Computed values

Compound, Functional, ΔEf [eV atom⁻¹], expt.
CrB-type ThRh, AM05, -0.87, "formation enthalpy = -232.6 kJ/mol (orthorhombic, 298 K)"